Computed values

r2SCAN predicts that a slab cut parallel to the (001) plane of PtFe$_2$ (≈11-Å-thick layer) has a total magnetic moment per atom of 2.21 Bohr magnetons per atom.
HSE06 gives Ga substituting for Zn in AgZn4In in F-43m (1 in 16) (remark: doubtful: it includes the strain energy of another functional's geometry) a substitutional energy of 0.21 eV.
HSE06 predicts that substitutional chromium on the aluminum site in B20 AlPt in P2$_1$3, #198 (1 out of 16) has a D(E) averaged from about 0.4 eV below to about 0.4 eV above E$_F$ of 0.210 states/eV per atom, a spin polarization around the Fermi energy of 18.51 %, a net spin magnetisation per cell of 2.984 μ_B and a max. atomic spin moment m$_s$ of 3.480 μ_B.
PBEsol gives Rh3In in Pmmn a cell volume per atom of 14.9 Å^3/atom.
PBEsol predicts that Tl substituting for In in Ti5In2 in C2/m (1 in 8) has a substitutional energy of 0.45 eV.
N12 gives neutral carbon at an interstitial site in Ti$_3$Zr$_2$HfN$_6$ in P2/m, #10 (supercell of 24 atoms) a D(E) averaged from about 0.4 eV below to about 0.4 eV above E$_F$ of 0.384 states/eV per atom.
SevenNet-l3i5 (machine-learned potential) predicts that neutral palladium on the germanium site in Ga$_3$PdCa$_3$Ge$_2$ in P31m, #157 (54-atom cell, μ$_i$ = μ$_i$(pure element)) has a defect formation enthalpy ΔH$_f$ of -0.26 eV.
evGW0@r2SCAN predicts that Rb2NaTlF6 in Fm-3m has a calculated largest energy gap near the Fermi level of 7.805 eV and a calculated HOMO-LUMO gap of 7.805 eV.
HSE06 predicts that a (001) slab of TlKCl$_4$ in I4$_1$/a, #88 (thickness t = 11.3 Å) has a calculated energy gap of 4.06 eV.
PBEsol predicts that double perovskite RhLa$_2$MgO$_6$ has a total magnetic moment per atom of 0.10 Bohr magnetons per atom.
HSE06 gives CuRb$_2$Cs$_3$Sb$_2$ in R$\bar{3}$m, #166 a calculated minimum direct band gap of 1.813 eV.
HSE06 gives Cu$_3$Au$_5$ in P4/mmm, #123 a D(E) averaged from about 0.2 eV below to about 0.2 eV above E$_F$ of 0.243 states/eV per atom.
HSE06 predicts that a neutral missing yttrium atom in Pd$_5$YTe in P4/mmm, #123 (supercell of 28 atoms) has a D(E) averaged from about 0.4 eV below to about 0.4 eV above E$_F$ of 0.292 states/eV per atom.
r2SCAN+rVV10 predicts that a neutral O interstitial in K2Pb2O3 in I213 (28-atom cell, from the pure elements) has a defect formation enthalpy ΔH$_f$ of -0.20 eV.
HISS predicts that a (111) slab of AuCu3-type In$_3$Yb (thickness t = 10.5 Å) has a calculated energy gap of 0.00 eV.
HSE06 gives In$_2$PdRhLa in P4/nmm, #129 a D(E) averaged from about 0.2 eV below to about 0.2 eV above E$_F$ of 0.506 states/eV per atom.